{"compound": "hydroxylated monoclinic ZrO2(-111), with 4.5 bridging OH per nm², carrying the product of O-H* + Ru(tmm)(CO)3 → O-Ru(CO)3(tmm·H)*", "system": "reaction Ru(CO)3(tmm·H)* + H2 → RuH(CO)3(tmm·H)* + H* (with that H on an atom that held the fragment), simulation cell cross-section 1.33 nm²", "method": "ωB97M-V//r²SCAN+rVV10", "remark": "not checked against measurements; the reference surface relaxed to a lower form; the surface rearranged as it relaxed", "ΔE‡ relative to the separated reactants [eV]": 1.20, "E(adsorbed products) − E(separated reactants) [eV]": -0.59}
{"compound": "rutile SnO2", "space_group": "P42/mnm", "system": "Ga-H pair (Ga_{Sn}–H_{i}), energetically preferred configuration in each charge state", "method": "HSEsol", "remark": "the supercell may bias an open shell's anisotropy; not checked against measurements", "dΔE_f/dε for (001) in-plane biaxial strain (positive in tension), q = +1, ε_F = 0 at the VBM [meV/%]": 2, "minimum ∂E_form/∂ε over orientations, uniaxial tension along [100] with lateral relaxation, charge state +1, Fermi level at E_v [meV/%]": -22, "maximum strain derivative of the defect formation energy over orientations, uniaxial tension along [100], charge state +1, Fermi level at the VBM [meV/%]": 23}
{"compound": "aqueous conversion of [Ni(OH)2(H2O)4] (octahedral, triplet) to [Ni(OH)2(H2O)3] (square pyramidal, triplet)", "system": "liquid water as the balancing species", "method": "r²SCAN-D4/SMD//B3LYP-D4 with no outer waters", "remark": "not checked against measurements", "standard Gibbs free energy change at 25 °C [kJ/mol]": 3.5}
{"compound": "a-GaZnO (Ga:Zn = 5:1)", "system": "Ga atom (neighbours O at 1.94, 1.94, 1.97 and 2.11 Å; H at 1.55 Å; nearest metal Ga at 2.88 Å; 1.55 Å from the defect) at interstitial H (charge -1; as H on metal; nearest metals Ga at 1.6 Å, Ga at 2.4 Å, Ga at 2.9 Å, Ga at 3.0 Å and Zn at 3.1 Å)", "method": "LAK on r²SCAN geometries", "remark": "such values missed their lab check; a learned potential made the glass; usually not the lowest form at this charge", "nuclear quadrupole coupling constant C_Q of ⁷¹Ga [MHz]": -35.7, "quadrupole asymmetry parameter η": 0.75}
{"compound": "non-crystalline Al2O3 with 7.2 surface OH groups per square nanometer", "system": "reaction InMe3 → InC2H6* + CH3* (InMe3 = trimethylindium), simulation cell cross-section 1.11 nm²", "method": "HSE06-D3(BJ)//r²SCAN+rVV10", "remark": "r2SCAN+rVV10 missed its lab check on barriers; includes a surface proton's move; one patch of a glass that a learned potential made; the slab has a lower form", "activation energy E_a referenced to the adsorbed state [eV]": 0.44}
{"compound": "pair of bare Cu(111) and, as its reference, amorphous SiO2 with 4.1 OH/nm²", "system": "initial uptake of HfI4 after the inhibitor acetic acid (100 Pa; a full layer wherever it stays), 10 Pa precursor partial pressure", "method": "transition-state theory on optB88-vdW//r²SCAN+rVV10 (no better than guessing on published processes)", "remark": "r2SCAN+rVV10 missed its lab check on sticking probabilities; first steps on ideal surfaces, not a film's selectivity; one patch of a glass that a learned potential made; the limits are for a further step that takes 1 s or no time; the reference surface relaxed to a lower form; the slab has a lower form; this approach missed its lab check on selectivity; uptake on Cu(111) is rough; uptake on SiO2 may be too high", "lower estimate of log10 of the relative uptake rate, Cu(111) vs. SiO2, at T = 150 °C": -9.4, "upper end of the range of log10(rate on Cu(111) / rate on SiO2) for uptake at 150 °C": -2.7}
{"compound": "hydrogen–oxygen neutral-atom pair in isolation", "system": "lowest-lying state found, unrestricted orbitals", "method": "scalar-relativistic r²SCAN", "difference between the numbers of majority- and minority-spin electrons at 0.6 Å": 1, "difference between the numbers of majority- and minority-spin electrons at 0.7 Å": 1, "difference between the numbers of majority- and minority-spin electrons at 0.8 Å": 1}
{"compound": "alpha-quartz SiO2", "space_group": "P3221", "system": "Zr-vacancy pair (Zr_{Si}–V_{O}), charge +1, spin 1/2, about C1 symmetry, nucleus: Si with 3 O at 1.58 to 1.59 Å, with the most spin", "method": "DD-PBE0 on HSE06 geometries", "remark": "this charge is never the stable one", "spin-up minus spin-down electron count in the atom's Voronoi cell [electrons]": 0.461}
{"compound": "the gas-phase reaction SiF3(OSiH3) → SiF3 + OSiH3", "method": "a collision-limit estimate on ωB97M-V//PBE0-D3(BJ)", "remark": "not checked against measurements", "upper bound on log10(k∞/s⁻¹) at 200 °C": -48.1, "upper bound on log10(k∞/s⁻¹) at 300 °C": -36.5, "upper bound on log10(k∞/s⁻¹) at 400 °C": -28.3}
{"compound": "tetragonal BaTiO3", "space_group": "P4mm", "system": "Ti-site Ta (Ta_{Ti})", "method": "DD-RSH-CAM", "remark": "the perfect host is probably unstable at 0 K; a further charge may be stable; this method missed its lab check", "maximum stable charge state [e]": 1, "lowest thermodynamically stable charge state [e]": 0.00}
{"compound": "stack of MoSe2, WSe2 and WSe2 (bottom to top) in AbA CaC BcB stacking", "system": "stacking notation starts at the bottom, capitals mark anions, common in-plane lattice imposed on the layers", "method": "r²SCAN+rVV10", "remark": "not checked against measurements", "upward e⁻ transfer (layer 1 → layer 2) [×10¹² cm⁻²]": -2.58, "upward e⁻ transfer (layer 2 → layer 3) [×10¹² cm⁻²]": -1.34}
{"compound": "amorphous In-Ga-Zn oxide (In:Ga:Zn = 1:3:2)", "system": "Ga atom (bonded to 4 O; 2.84 Å from the defect) at interstitial H (charge -1; as H on metal; nearest metals Zn at 1.7 Å, Zn at 1.7 Å, Ga at 2.8 Å, Ga at 3.0 Å and Ga at 3.4 Å)", "method": "LAK on r²SCAN geometries", "remark": "such values missed their lab check; a learned potential made the glass; usually not the lowest form at this charge", "nuclear quadrupole coupling constant C_Q of ⁷¹Ga [MHz]": -17.0}
{"compound": "gas-phase dissociative attachment (e + ZrF(OH)2 → OH⁻ + ZrF(OH))", "method": "r²SCAN-D4//ωB97X-D3(BJ)", "remark": "not checked against measurements; a ground state's spin is unsure", "thermodynamic threshold energy at 0 K [eV]": 3.99}
{"compound": "pre-reactive complex for the protonolysis reaction IrCl3 + CH3OH → Ir(CH3O)Cl2 + HCl in the gas phase", "system": "total spin 1", "method": "ωB97X-D3(BJ)", "hydrogen–chlorine distance for the bond that the reaction forms [Å]": 2.48, "Mayer bond order of the H–Cl bond formed in the reaction": 0.06}
{"compound": "the aqueous oxidation of the Ge-Ge bond of GeH(GeH3)2-GeH3 (a cluster model of germanium) by HO2⁻", "system": "3 further explicit waters, etchant at 1 mol/L, one-step oxidation", "method": "ωB97M-V/SMD//B3LYP-D4", "remark": "this method missed its lab check; the change with temperature is unreliable; ωB97M-V's barriers for Ge and SiGe are far above those from measured etch rates", "Gibbs energy of activation at 80 °C taken as the largest increase from the reactants or any preceding minimum [kJ/mol]": 128.2, "base-10 logarithm of the per-bond Eyring rate in s⁻¹ at 80 °C and an etchant concentration of 1 mol L⁻¹": -6.1}
{"compound": "reaction Rh(acac)3* → Rh(CH3C(O)CHC(CH2)O)(acac)2* + H* on Rh(111) precovered with 5.1 O per nm²", "system": "1.57 nm² cell, acac: acetylacetonate", "method": "harmonic transition-state theory on r²SCAN+rVV10//rev-vdW-DF2", "remark": "the same calculation in rev-vdW-DF2 missed its lab check on clean surfaces' barriers; any barrier to entering the layer is left out; the slab's lower magnetic state isn't used; may be too fast, as any rise to the separated fragments isn't counted", "log₁₀ of the reaction probability per gas-surface collision at 300 °C, without blocking by the layer": 0.0}
{"compound": "MFM capacitor at 0 V (ferroelectric: tetragonal P4mm PbTiO3 (001), both electrodes: Pt (001))", "system": "16 cation planes thick, ending in TiO2 below and PbO above, fcc Pt strained to fit the film, abrupt single-domain model, polarized away from the top interface, planes counted from the interface that the polarization points away from", "method": "r²SCAN+rVV10", "remark": "not checked against measurements", "mean QTAIM charge of the cations in cation plane 1 [e]": 1.40, "mean QTAIM charge of the cations in cation plane 2 [e]": 2.29, "mean QTAIM charge of the cations in cation plane 3 [e]": 1.43, "mean QTAIM charge of the cations in cation plane 4 [e]": 2.30, "mean QTAIM charge of the cations in cation plane 5 [e]": 1.43, "mean QTAIM charge of the cations in cation plane 6 [e]": 2.30}
{"compound": "rearranged amorphous Si3N4 with NH2 and NH groups", "system": "recoil ejection of NH from the surface, COM kick to NH along the outward normal, E_recoil = 10.53 eV, 2 N-Si bonds to slab, group's N at depth 2.12 Å from topmost atom, A_cell = 1.16 nm², T = 0 K, one run", "method": "r²SCAN molecular dynamics", "remark": "a learned potential made the glass", "net restoring force F acting on the recoiling NH at 57.8 fs [eV/Å]": 0.40, "net restoring force F acting on the recoiling NH at 72.8 fs [eV/Å]": 0.20, "net restoring force F acting on the recoiling NH at 87.8 fs [eV/Å]": 0.14}
{"compound": "TaSi2", "space_group": "P6222", "system": "Mg on Si's site", "method": "optB86b-vdW on r²SCAN geometries", "remark": "not checked against measurements", "Mg impurity formation energy, referenced to bulk Mg and bulk Si [eV]": 1.19}
{"compound": "H-covered Si0.75Ge0.25(001)-2×1, strained to the lattice of Si (−1.0%)", "system": "reaction PH3(g) + H* → PH2* + H2(g) (exchange with a surface group; the two bonds swap partners) at a surface Si atom, 2.36 nm² cell", "method": "ωB97M-V//r²SCAN+rVV10 with a CCSD(T) cluster correction", "remark": "not checked against measurements; one random arrangement of the alloy", "adsorption energy of the reactant before it reacts (negative values mean binding) [eV]": -0.27, "reaction energy with both reactants and products at infinite separation [eV]": -0.24, "energy of the adsorbed products relative to the separated reactants, before desorption [eV]": -0.28, "desorption energy E_des (gaseous product) [eV]": 0.04}
{"compound": "reaction MoO(Cp)* → MoO* + (Cp)* on Mo(111)", "method": "harmonic transition-state theory on rev-vdW-DF2", "remark": "this method missed its lab check on barriers", "200 °C forward rate constant, log10(k/s⁻¹)": 7.1, "300 °C forward rate constant, log10(k/s⁻¹)": 8.2, "400 °C forward rate constant, log10(k/s⁻¹)": 8.9, "log10 of the reverse rate coefficient in s⁻¹ per surface site at 300 °C, for unit coverages of the reacting species": 8.5}
{"compound": "rutile (TiO2)", "system": "vacancy on the Ti sublattice (V_{Ti}), charge -1, spin 1/2, about C1 symmetry, nucleus: O with 3 Ti at 1.95 to 1.97 Å, 3.45 Å from the atom with the most spin", "method": "PBEsol on HSE06 geometries", "remark": "this charge is never the stable one; the state is in doubt", "a_iso(¹⁷O) [MHz]": -5.80, "anisotropic ¹⁷O hyperfine coupling constant b (A∥ = a + 2b) [MHz]": -4.72, "oxygen-17 quadrupole coupling constant (QCC) [MHz]": 1.26, "spin-up minus spin-down electron count in the atom's Voronoi cell [electrons]": 0.029}
{"compound": "the aqueous cleavage of the Si-O bond of Si(CH3)2-O in the ring Si(CH3)2O(SiH2O)2 (a cluster model of a low-k organosilicate) by HF", "system": "3 further explicit waters, etchant at 1 mol/L, associative path", "method": "LC-ωPBE-D3(BJ)/SMD//B3LYP-D4", "remark": "this method missed its lab check", "ΔG(separated reactants → reactant complex) at 25 °C [kJ/mol]": 29.5, "ΔG_IM relative to the sum of the isolated reactants (adduct intermediate, T = 25 °C) [kJ/mol]": 92.3, "product-complex free energy at 25 °C, referenced to the free reactants [kJ/mol]": 9.6}
{"compound": "surface reaction Pt(CH2CHCH)_ad → Pt_ad + CH2CHCH_ad on PtSi(011) (Si-terminated, b < a < c axis convention)", "method": "rev-vdW-DF2", "remark": "this method missed its lab check", "E_a from the adsorbed reactant [eV]": 0.22}